First-principles data

Compound & Space group & Case & Functional & Remark & Result & measured \\
\hline
Cu$_2$MnTe$_2$ & No. 216 & - & r²SCAN+rVV10 & - & formation energy E$_f$ of the most favorable swap defect between two different elements 0.31 eV & - \\
CaAl$_3$ & No. 194 & - & r²SCAN, from the Fermi surface & - & direction-averaged plasma frequency 5.94 eV & - \\
phenacite-type zinc orthogermanate & - & - & a learned potential, on slabs that it relaxed and DFT didn't & - & Wulff-averaged surface energy from slabs optimized by a machine learning interatomic potential without DFT relaxation 1.199 J/m2; percentage area of the dominant form in the equilibrium habit, from slabs optimised with a machine-learned interatomic potential and not DFT 44 %; flatness of the equilibrium crystal shape from slabs relaxed with a machine-learning potential rather than DFT 1; equilibrium morphology elongation (slabs optimised with an ML potential, not with DFT) 1.12; Wulff shape sphericity (MLIP-relaxed slabs, no DFT relaxation) 0.93 & - \\
Rb3Mo2Cl9 & P63/mmc & (10-10) surface & r²SCAN+U+rVV10 & - & surface energy 0.17 J/m2 & - \\
zinc orthosilicate-II & - & - & r²SCAN & with most of the surface rearranged & elongation of the equilibrium morphology 1; flatness of the equilibrium crystal shape 1.01; Wulff area fraction of the main facet family 59 %; Wulff-shape surface energy Σγ_hkl A$_{hkl}$/ΣA_hkl 1.14 J/m2; 5 nm particle formation energy -2.141 eV/atom; Wulff crystal sphericity 0.908 & - \\
ordered Hf$_{0.875}$Ti$_{0.125}$O$_2$ & No. 2 & chromium-on-hafnium substitution (Cr$_{\mathrm{Hf}}$) & the study of a defect (r²SCAN, against HSE06's band edges) & - & formation energy of the defect with the Fermi level at mid-gap, under growth conditions that favour it 1.13 eV & - \\
TiZn2Ge & P4/mmm & (221) surface & r²SCAN & - & workfunction 4.25 eV & - \\
TiZn$_3$Ga$_3$ & No. 166 & - & r²SCAN & - & formation energy from the elements -0.22 eV/atom & - \\
Ti$_2$Be$_2$Ga & No. 65 & - & r²SCAN & - & magnetic moment 0.00 μB per atom & - \\
Nb2B & I4/mcm & - & r²SCAN & - & formation energy from the elements -0.50 eV/atom & - \\
scheelite samarium orthovanadate & - & - & r²SCAN (on a learned potential's structures, which DFT didn't relax again where its forces were small, with any size correction from that potential's own relaxations) & - & hydrogen interstitial migration energy for three-dimensional diffusion 0.546 eV & - \\
Hg$_3$Cd$_8$TcTe$_{12}$ & No. 1 & - & HSE & - & calculated band-gap energy 1.03 eV & - \\
ordered ZnSiSb$_{0.5}$As$_{1.5}$ & No. 5 & copper-on-zinc substitution (Cu$_{\mathrm{Zn}}$) & r²SCAN, against HSE06's band edges & - & deepest defect level measured from the nearest band edge 0.04 eV; Cu acceptor level above the valence band maximum 0.04 eV & - \\
Li$_2$Cu$_3$Si & No. 166 & - & r²SCAN & - & compression modulus 91 GPa & - \\
ordered Mg$_{0.75}$Hg$_{0.25}$O & No. 31 & - & HSE06 with spin-orbit coupling where it matters, at 300 K & - & electron density-of-states effective mass (HSE06) 0.34 mₑ & - \\
Sr$_4$TiN$_4$ & No. 2 & - & r²SCAN & - & formation energy from the elements -1.15 eV/atom & - \\
Ag$_2$HgSnSe$_2$S$_2$ & No. 5 & - & HSE & - & volume per atom 26.5 A^3/atom & - \\
Sn$_3$TeSe$_2$ & No. 164 & - & vdW-DF3-opt2 & - & formation energy from the elements -0.40 eV/atom & - \\
BaCu$_2$V$_2$O$_8$ & No. 122 & - & r²SCAN+U & - & calculated band-gap energy 1.33 eV & - \\
4H-carborundum & - & - & r²SCAN & - & rigidity modulus 202 GPa; E 468 GPa & Young's modulus 480 GPa (4H, single crystal, 298 K, p-type layer, doubly-clamped beams, resonant beam frequency); SiC (α, P63mc): shear modulus 197 GPa \\
VIn$_{31}$Sn$_{16}$Se$_{16}$ & No. 3 & - & r²SCAN+rVV10 & - & largest atomic magnetic moment 2.06 μB; J$_s$ 0.00 T; energy of the lowest non-ferromagnetic order relative to the ferromagnetic state -2 meV per magnetic atom & - \\
Sc$_4$CNS$_2$ & No. 10 & face: (1 0 -1) & r²SCAN+rVV10 & - & surface energy of the most stable (10$\bar{1}$) termination 1.20 J/m2; work function of the most stable (10$\bar{1}$) termination 2.65 eV & - \\
NaSbSe2 & R-3m & - & r²SCAN+rVV10 & - & volume per atom 25.3 A^3/atom & - \\
NaRh$_2$Sb & No. 225 & - & r²SCAN+rVV10 & - & compression modulus 149 GPa & - \\